First-principles data

crystal; symmetry; theory; remark; result
LiUGeO5; C2/c; HSE; -; calculated minimum direct energy gap 3.93 eV
AgAuO2; I4122; HSE; -; "calculated minimum direct energy gap 0.96 eV; calculated Eg (with SOC) 0.50 eV; calculated SOC-corrected minimum direct gap 0.92 eV"
ScRuAs; Ima2; r²SCAN; -; "3d orbital population per Sc atom (occupied states) 1.9; occupied Sc 3d band center relative to the Fermi level -2.72 eV; 4d orbital population per Ru atom (occupied states) 7.4; occupied Ru 4d band center relative to the Fermi level -2.47 eV; 4s orbital population per As atom (occupied states) 1.5; occupied As 4s band center relative to the Fermi level -12.28 eV"
monoclinic Cr5Se8; C2/m, No. 12; r²SCAN; metallic, and in good metals electrons carry most of the heat; "bulk/shear modulus ratio 1.69; vl 4.30 km/s; sound velocity vT (shear mode) 2.47 km/s; vm 2.75 km/s; Debye temperature θD 299 K; minimum phonon thermal conductivity 0.69 W/m-K"
tetragonal MoFeSbO6; P42nm, No. 102; r2SCAN+U; -; "valence-band hole effective mass within the ab plane 24 m0; effective mass of holes in the c direction 19 m0"
hexagonal BiAgYb; P63mc, No. 186; r2SCAN+rVV10; -; formation energy per atom -0.6 eV per atom
triclinic Mo6LaSe4S4; P1, No. 1; r²SCAN; -; "lanthanum 5d density of states at the Fermi energy per eV per lanthanum atom 0.17; lanthanum 4f density of states at the Fermi energy per eV per lanthanum atom 0.081; molybdenum 4d density of states at the Fermi energy per eV per molybdenum atom 0.87; selenium 4p density of states at the Fermi energy per eV per selenium atom 0.26; sulfur 3p density of states at the Fermi energy per eV per sulfur atom 0.26"
hexagonal SnCuLa3Se7; P63, No. 173; r2SCAN+rVV10; -; "bulk/shear modulus ratio 2.02; vl 3.87 km/s; sound velocity vT (shear mode) 2.11 km/s; vm 2.36 km/s; Debye temperature θD 236 K; minimum phonon thermal conductivity 0.51 W/m-K"